At the DFT-HSE06 level, Cu interstitial near the SiO$_2$/Si$_3$N$_4$ interface (0.5 Å into the amorphous SiO2 from interface 2, bonded to 2 N + 2 O at charge +2, bonded to 1 N + 1 O + 2 Si at charge -1) (remark: one site in one model; this method missed its lab check) shows an isotropic 63Cu hyperfine splitting constant of the atom bearing the most spin density, in the +2 charge state of -320.7 MHz.